{"formula": "trigonal Bi₂CNSc₄", "sg": "P3̄m1", "xc": "DFT-r2SCAN", "shear modulus μ [GPa]": 53.0, "Young's modulus of elasticity [GPa]": 135, "Poisson's ratio ν": 0.28, "ρ [g/cc]": 7.09, "bulk modulus [GPa]": 101, "universal anisotropy index A^U": 0.25}
{"formula": "tetragonal CdGd₂Pd₂", "sg": "P4/mbm", "xc": "DFT-r2SCAN", "remark": "metallic, and in good metals electrons carry most of the heat", "bulk-to-shear modulus ratio": 2.90, "compressional wave velocity [km s⁻¹]": 3.62, "shear wave velocity [km s⁻¹]": 1.76, "average speed of sound [km s⁻¹]": 1.98, "Debye temperature θ_D [K]": 209, "minimum lattice contribution to the thermal conductivity [W m-1 K-1]": 0.50}
{"formula": "orthorhombic C₃Ti₂V", "sg": "Immm", "xc": "DFT-r2SCAN", "E_form [eV/atom]": -0.8}
{"formula": "trigonal Co₂GaLi₃O₆", "sg": "P3̄m1", "xc": "r2SCAN+U", "Co–O nearest-neighbor distance [Å]": 1.93, "Ga–O nearest-neighbor distance [Å]": 1.97, "Li–O nearest-neighbor distance [Å]": 2.10}
{"formula": "monoclinic GdI₄", "sg": "C2/m", "xc": "r2SCAN+rVV10", "zz component of the Gd electric-field-gradient tensor in its principal axis system [×10²¹ V/m²]": 0.74, "asymmetry parameter η of the Gd EFG tensor": 0.74, "magnitude of e²qQ/h at the Gd site [MHz]": 22.9, "highest-frequency Gd NQR line [MHz]": 12.4}
{"formula": "monoclinic Cd₂Fe₃O₈", "sg": "C2", "xc": "r2SCAN+U", "effective density of states in the valence band at 300 K [cm⁻³]": 3.6e+20, "VB1–VB2 splitting in the spin channel of the VBM [eV]": 0.43, "energy distance to the opposite-spin VBM [eV]": 0.02}
{"formula": "rhombohedral Cs₂F₁₂Mn₃Sc", "sg": "R3̄m", "xc": "r2SCAN+U", "atomic volume [Å^3/atom]": 17}
{"formula": "tetragonal Al₇Sr₂Zn", "sg": "P4̄m2", "xc": "DFT-r2SCAN", "atomic volume [Å^3/atom]": 22}